- ZnPt₆Y₂B (R3̄m, #166): r²SCAN ε′(633 nm) 4.4, imaginary part of the dielectric constant at a wavelength of 633 nm 23
- SnGaPt₅ (P4/mmm, #123): r²SCAN ε′(633 nm) -3.3, imaginary part of the dielectric constant at a wavelength of 633 nm 28
- IrPt₂Se₆ (C2/m, #12): r2SCAN+rVV10 ε′(633 nm) 12, imaginary part of the dielectric constant at a wavelength of 633 nm 12
- WRuZn (P4/nmm): r²SCAN ε′(633 nm) 14, imaginary part of the dielectric constant at a wavelength of 633 nm 27
- Pt₂SrB₂C (I4/mmm, #139): r²SCAN ε′(633 nm) 5.0, imaginary part of the dielectric constant at a wavelength of 633 nm 20
- Zr₅S₄ (I4/m, #87): r²SCAN ε′(633 nm) -1.3, imaginary part of the dielectric constant at a wavelength of 633 nm 13
- IrZr₂Sc (Immm, #71): r²SCAN ε′(633 nm) 0.56, imaginary part of the dielectric constant at a wavelength of 633 nm 25
- Al₃CuIrNiZr₃ (P6̄, #174): r²SCAN ε′(633 nm) -1.6, imaginary part of the dielectric constant at a wavelength of 633 nm 27
- Ta6IrSb (Pm-3): r²SCAN ε′(633 nm) 1.4, imaginary part of the dielectric constant at a wavelength of 633 nm 43
- In₃ZnZr₁₂ (P4/mmm, #123): r²SCAN ε′(633 nm) -3.5, imaginary part of the dielectric constant at a wavelength of 633 nm 22
- Ag₆BaSe₄ (P6̄m2, #187): r²SCAN ε′(633 nm) 11, imaginary part of the dielectric constant at a wavelength of 633 nm 3.9
- Ga₂In₂Sr₃ (C2/m, #12): r²SCAN ε′(633 nm) -0.80, imaginary part of the dielectric constant at a wavelength of 633 nm 18